Computed values

We ran B1WC on hexagonal ordered In0.25Al0.75S [P63mc] and found that its theoretical band gap is 2.13 eV.
We ran DFT (PBEsol) on tetragonal La2MnZnAs2S2 [P-4m2] (under biaxial strain of +0.5% in the (100) plane) and found that its largest single-site spin moment (m_max) is 3.656 μB, its strain energy is 0.163 meV atom⁻¹ and its mean biaxial stress (tension positive) is 0.360 GPa.
When monoclinic Ni4AgPdSn8 [C2/m] (under biaxial strain of -3% in the (001) plane) is calculated with r2SCAN meta-GGA (remark: doubtful), the strain energy is 20.00 meV atom⁻¹.
We ran r2SCAN meta-GGA on In7P3As3Sb [Imm2] (+2.25% shear strain between [100] and [001]) and found that its strain energy is 1.725 meV atom⁻¹ and its shearing stress is 0.873 GPa.
We ran HSE06+D3(BJ) on TiRe3S4Se4 [P3m1] and found that its formation energy is -0.53 eV/atom.
We ran r2SCAN meta-GGA on orthorhombic Ag2GeS3 [Imm2] and found that its density of electronic states g(E) within roughly 0.4 eV on either side of the Fermi level is 0.098 states/eV per atom.
When trigonal Fe2Co3 [P3m1] (-1% [0001] uniaxial strain) is calculated with DFT (PBEsol) (remark: doubtful), the net magnetic moment μ is 1.90 Bohr magnetons per atom.
When tetragonal CrCo2PtN [P4/mmm] is calculated with DFT (PBEsol) (remark: doubtful), the orbital magnetic moment μ_L of the most magnetic species is 0.124 μB.
When tetragonal Mg3TaAu4 [P4/mmm] (at the lattice parameters of Mg3HfAu4) is calculated with r2SCAN meta-GGA, the ⟨d_NN⟩ is 2.854 Å and the average distance from the Ta site to its 14 nearest neighbors is 3.071 Å.
When rhombohedral CsICl6 [R-3] is calculated with PBEsol+D3(BJ), the atomic volume is 27.9 Å^3/atom.
When trigonal InGa5P2Sb4 [P3m1] (under biaxial strain of +1.5% in the (0001) plane) is calculated with PET-MAD-S 1.6+D3(BJ) (machine-learned potential), the strain energy is 4.341 meV atom⁻¹ and the mean biaxial stress (tension positive) is 1.714 GPa.
We ran DFT (PBEsol) on LaMnNP [P4/nmm] (+3% biaxial strain in the (001) plane) and found that its perpendicular strain ε_⊥ along the (001) normal is -3.198 %.
We ran HSE06+D3(BJ) on laitakarite (Bi4Se3) (-1.2% [0001] uniaxial strain) and found that its theoretical band gap is 0.00 eV.
When trigonal Na2Li4UO6 [P-3m1] is calculated with DFT (PBEsol), the atomic volume is 13.1 Å^3/atom.
When cubic KTaO3 [Pm-3m] (+0.75% [110]/[001] shear strain) is calculated with r2SCAN meta-GGA, the strain energy is 0.233 meV atom⁻¹ and the shearing stress is 0.805 GPa.
We ran DFT (PBEsol) on monoclinic CdAlInS2Te2 [C2] and found that its directional harmonic mean hole mass ⟨1/m_h*⟩⁻¹ is 0.295 m_0.
We ran DFT (PBEsol) on monoclinic ordered Si2.5Ge0.5P4 [Cc] and found that its theoretical density is 2.716 g/cc, its ⟨d_NN⟩ is 2.249 Å, its length of lattice vector a is 9.623 Å, its lattice parameter b is 16.74 Å, its c-axis length is 6.998 Å and its β (conventional cell) is 90.62 degrees.
When Mn5Te4 [I4/m] (spins alternating (001) planes) is calculated with DFT (PBEsol), the atomic volume is 18.5 Å^3/atom.
We ran GAM on rhombohedral Zn2SbTi3O8 [R-3m] (under biaxial strain of +1% in the (10-10) plane) and found that its density of electronic states g(E) within roughly 0.4 eV on either side of the Fermi level is 0.385 states/eV per atom.
We ran r2SCAN meta-GGA on BeZnPb2As4 [Ama2] and found that its formation energy is -0.10 eV/atom.
When tetragonal Cu3Bi [I4/mmm] is calculated with PET-OMat-S (machine-learned potential) (remark: doubtful: the cell is unstable against strain in DFT), the elastic constant C11 is 125.0 GPa, the elastic constant C12 is 62.54 GPa, the elastic constant C13 is 74.35 GPa, the elastic constant C33 is 120.9 GPa and the elastic constant C44 is -36.64 GPa.
We ran r²SCAN+rVV10 on trigonal Ge3Si2C [P3m1] and found that its density of electronic states g(E) within roughly 0.2 eV on either side of the Fermi level is 0.097 states/eV per atom.
When tetragonal Co7Ga [I4/mmm] is calculated with r2SCAN meta-GGA (remark: doubtful), the modulus of rigidity (Hill average) is 87.48 GPa, the Young's modulus (Voigt–Reuss–Hill average) is 228.0 GPa, the elastic constant C11 is 247.3 GPa, the elastic constant C12 is 168.7 GPa, the elastic constant C13 is 166.0 GPa and the elastic constant C33 is 243.7 GPa.
We ran DFT (PBEsol) on rhombohedral Ca4As2ClI [R-3m] (R-3m atomic arrangement with 20% mixed pairs) and found that its energy measured from that of the R-3m ordering with an unlike-pair fraction of 40% is 168.4 meV atom⁻¹.